We ran r²SCAN with HSE06 band edges on a missing Sb atom in ordered AlSb0.125As0.875 (F-43m, #216) (remark: further charges may be stable) and found that its (3+/+) transition level above the valence band is 0.01 eV, its (3+/+) transition level below the conduction band is 1.65 eV, its (+/0) donor level above the valence band is 1.13 eV, its (+/0) donor level below the conduction band is 0.53 eV, its (0/-) acceptor level above the valence band is 1.16 eV and its (0/-) acceptor level below the conduction band is 0.50 eV.
We ran HSE06 hybrid DFT on a Mg atom occupying a Ga lattice site in Na2Ga2GeO6 (C2/m, #12) (remark: further charges may be stable) and found that its (0/-) acceptor level above the valence band is 0.87 eV and its (0/-) acceptor level below the conduction band is 4.28 eV.
When an Er atom occupying a Cd lattice site in zinc-blende cadmium monosulfide (F-43m, #216) is calculated with HSE06 hybrid DFT (remark: further charges may be stable; 4f levels left out), the (+/0) donor level above the valence band is 2.08 eV and the (+/0) donor level below the conduction band is 0.03 eV.
When an Al atom occupying a Mg lattice site in MgBeO2 (Pna21, #33) is calculated with HSE06 hybrid DFT, the (+/0) donor level above the valence band is 6.43 eV and the (+/0) donor level below the conduction band is 0.12 eV.
When a Ge atom occupying a B lattice site in takedaite (tricalcium borate) is calculated with HSE06 hybrid DFT, the (+/0) donor level above the valence band is 2.56 eV, the (+/0) donor level below the conduction band is 4.20 eV, the (0/-) acceptor level above the valence band is 3.21 eV and the (0/-) acceptor level below the conduction band is 3.54 eV.
We ran PBE0 on C on O's site next to interstitial Li in monoclinic HfO2 (P21/c) (remark: at or just beyond a band edge in HSE06) and found that its (-/3-) transition level above the valence band is 6.26 eV and its (-/3-) transition level below the conduction band is 0.19 eV.
We ran r²SCAN+rVV10 with HSE06 band edges on Sn on In's site in AgMg2InTe4 (I-42m) and found that its (+/0) donor level above the valence band is 1.20 eV, its (+/0) donor level below the conduction band is 0.86 eV, its (0/-) acceptor level above the valence band is 1.66 eV and its (0/-) acceptor level below the conduction band is 0.40 eV.
When Sn on In's site next to a vacancy of In in InGaZnO4 (P2/m) (an ordered alloy) is calculated with HSE06 hybrid DFT (remark: Sn_In–v_In(+2) can rearrange into a lower defect; the host may rearrange around Sn_In–v_In(+2); a lower state of Sn_In–v_In(+2) may be missing; the host may rearrange around Sn_In–v_In(+1)), the (2+/+) double donor level above the valence band is 0.52 eV and the (2+/+) double donor level below the conduction band is 2.46 eV.
We ran r²SCAN with HSE06 band edges on a missing Ga atom in Ag2Ga2Se3S (C2, #5) and found that its (2+/+) double donor level above the valence band is 0.03 eV, its (2+/+) double donor level below the conduction band is 1.62 eV, its (+/0) donor level above the valence band is 0.13 eV, its (+/0) donor level below the conduction band is 1.51 eV, its (0/-) acceptor level above the valence band is 0.74 eV and its (0/-) acceptor level below the conduction band is 0.91 eV.
When the H interstitial in SrCa2O3 (P-3m1, #164) is calculated with DD-RSH-CAM, the (+/-) transition level above the valence band is 4.72 eV and the (+/-) transition level below the conduction band is 1.93 eV.
When a N atom occupying a S lattice site in CuInHfS4 (Imma, #74) (Wyckoff position 8h (0, 0.01, 0.25)) is calculated with r²SCAN with HSE06 band edges, the (+/-) transition level above the valence band is 0.14 eV and the (+/-) transition level below the conduction band is 1.16 eV.
When a missing Ag atom in Ag2BeSiSe4 (I-4, #82) (crystallographic site 2c, frac. coords. [0, 0.5, 0.25]) is calculated with r²SCAN with HSE06 band edges, the (0/-) acceptor level above the valence band is 0.09 eV and the (0/-) acceptor level below the conduction band is 2.35 eV.
We ran r²SCAN with HSE06 band edges on a Dy atom occupying a Cd lattice site in ordered Cd0.2Zn0.8Se (I-4m2, #119) (remark: 4f levels left out) and found that its (+/0) donor level above the valence band is 2.09 eV and its (+/0) donor level below the conduction band is 0.02 eV.
When the complex formed by a Si-on-Hf antisite and a Ti atom occupying a Hf lattice site in HfSiO4 (hafnium(IV) silicate) (I41/amd, #141) is calculated with HSE06 hybrid DFT (remark: Si_Hf–Ti_Hf(-4) may not be converged), the (3-/4-) transition level above the valence band is 6.61 eV and the (3-/4-) transition level below the conduction band is 0.63 eV.
When interstitial Ga in Ga3AlN4 (Pm) is calculated with r²SCAN with HSE06 band edges (remark: further charges may be stable), the (3+/+) transition level above the valence band is 2.12 eV, the (3+/+) transition level below the conduction band is 1.60 eV, the (+/0) donor level above the valence band is 3.68 eV and the (+/0) donor level below the conduction band is 0.04 eV.
When a missing Te atom in ordered Mg0.125Cd0.875Te (F-43m, #216) (16e (0.62, 0.62, 0.62)) is calculated with r²SCAN+rVV10 with HSE06 band edges (remark: further charges may be stable), the (2+/0) transition level above the valence band is 0.83 eV and the (2+/0) transition level below the conduction band is 0.93 eV.
We ran r2SCAN meta-GGA on the complex formed by a Ca atom occupying a Ga lattice site and a N atom occupying an O lattice site in beta-gallium sesquioxide (C2/m, #12) (remark: Ca_Ga–N_O(+1) has rearranged away from the named sites; the host may rearrange around Ca_Ga–N_O(+1)) and found that its (3+/+) transition level above the valence band is 0.23 eV and its (+/-) transition level above the valence band is 1.26 eV.
When Ge on S's site in orthorhombic GeS (Pnma) is calculated with HSE06 hybrid DFT (remark: further charges may be stable), the (2+/0) transition level above the valence band is 0.37 eV, the (2+/0) transition level below the conduction band is 1.32 eV, the (0/2-) transition level above the valence band is 0.77 eV and the (0/2-) transition level below the conduction band is 0.92 eV.
We ran HSE06 hybrid DFT on a Si atom occupying a Ga lattice site in ordered In0.125Ga0.875N (Cm, #8) (4b (0.25, 0.25, 0.5)) and found that its (+/0) donor level above the valence band is 2.67 eV and its (+/0) donor level below the conduction band is 0.02 eV.
When interstitial Ga in GaP (gallium monophosphide) is calculated with DD-RSH-CAM (remark: further charges may be stable), the (2+/+) double donor level above the valence band is 0.84 eV, the (2+/+) double donor level below the conduction band is 1.48 eV, the (+/0) donor level above the valence band is 2.29 eV and the (+/0) donor level below the conduction band is 0.03 eV.
When a Cl atom occupying a S lattice site in HP2-silicon(IV) sulfide (4e (0.41, 0.14, 0.58)) is calculated with DD-RSH-CAM, the (+/0) donor level above the valence band is 2.99 eV, the (+/0) donor level below the conduction band is 1.69 eV, the (0/-) acceptor level above the valence band is 3.54 eV and the (0/-) acceptor level below the conduction band is 1.15 eV.
When a Eu atom occupying a Sr lattice site in cubic perovskite strontium metasilicate is calculated with r²SCAN with HSE06 band edges, the (+/0) donor level above the valence band is 3.31 eV and the (+/0) donor level below the conduction band is 1.41 eV.
We ran HSE06 hybrid DFT on a missing Ca atom in Ca3Al2As4 (C2/c, #15) (site (0.12, 0.37, 0.98), multiplicity 8, Wyckoff letter f) and found that its (0/-) acceptor level above the valence band is 0.01 eV, its (0/-) acceptor level below the conduction band is 1.72 eV, its (-/2-) double acceptor level above the valence band is 0.06 eV and its (-/2-) double acceptor level below the conduction band is 1.67 eV.
We ran HSE06 hybrid DFT on a Bi atom occupying a S lattice site in molybdenite (moly disulfide) (P63/mmc, #194) and found that its (0/-) acceptor level above the valence band is 0.25 eV and its (0/-) acceptor level below the conduction band is 1.21 eV.